DFT results

* P2 Sr1 (space group P21/c): DFT (r2SCAN) Raman shift of the strongest line 116 cm⁻¹, percent of the area under the Raman spectrum due to the strongest band 16, Raman efficiency dS/dΩ of the most intense line 1900 ×10⁻⁹ per cm per sr, Raman scattering efficiency dS/dΩ summed over all modes 12000 ×10⁻⁹ per cm per sr, mean ε_∞ 8.49
* Ba1 Pt2 S3 (space group P41212): DFT (r2SCAN) Raman shift of the strongest line 96 cm⁻¹, percent of the area under the Raman spectrum due to the strongest band 26, Raman efficiency dS/dΩ of the most intense line 620 ×10⁻⁹ per cm per sr, Raman scattering efficiency dS/dΩ summed over all modes 2400 ×10⁻⁹ per cm per sr, mean ε_∞ 7.66
* Cu2 O2 Sr1 (space group I41/amd): DFT (r2SCAN) Raman shift of the strongest line 534 cm⁻¹, percent of the area under the Raman spectrum due to the strongest band 65, Raman efficiency dS/dΩ of the most intense line 110 ×10⁻⁹ per cm per sr, Raman scattering efficiency dS/dΩ summed over all modes 170 ×10⁻⁹ per cm per sr, mean ε_∞ 5.56
* α-Zn2V2O7 (space group C2/c): DFT (r2SCAN) Raman shift of the strongest line 928 cm⁻¹, percent of the area under the Raman spectrum due to the strongest band 47, Raman efficiency dS/dΩ of the most intense line 930 ×10⁻⁹ per cm per sr, Raman scattering efficiency dS/dΩ summed over all modes 2000 ×10⁻⁹ per cm per sr, mean ε_∞ 4.15
* half-Heusler ScPtSb: DFT (r2SCAN) Raman shift of the strongest line 154 cm⁻¹, percent of the area under the Raman spectrum due to the strongest band 95, Raman efficiency dS/dΩ of the most intense line 18000 ×10⁻⁹ per cm per sr, Raman scattering efficiency dS/dΩ summed over all modes 19000 ×10⁻⁹ per cm per sr, mean ε_∞ 15.99
* Ag2 Ga2 S1 Se3 (space group C2): DFT (r2SCAN) Raman shift of the strongest line 197 cm⁻¹, percent of the area under the Raman spectrum due to the strongest band 39, Raman efficiency dS/dΩ of the most intense line 3100 ×10⁻⁹ per cm per sr, Raman scattering efficiency dS/dΩ summed over all modes 8100 ×10⁻⁹ per cm per sr, mean ε_∞ 7.33
* Cd1 Mg2 Se4 Zn1 (space group I-42m): r2SCAN+rVV10 and r2SCAN Raman shift of the strongest line 63 cm⁻¹, percent of the area under the Raman spectrum due to the strongest band 51, Raman efficiency dS/dΩ of the most intense line 190 ×10⁻⁹ per cm per sr, Raman scattering efficiency dS/dΩ summed over all modes 380 ×10⁻⁹ per cm per sr, mean ε_∞ 5.21
* Ba1 Ga2 O7 Sb2 (space group R32): DFT (r2SCAN) Raman shift of the strongest line 583 cm⁻¹, percent of the area under the Raman spectrum due to the strongest band 27, Raman efficiency dS/dΩ of the most intense line 130 ×10⁻⁹ per cm per sr, Raman scattering efficiency dS/dΩ summed over all modes 490 ×10⁻⁹ per cm per sr, mean ε_∞ 3.37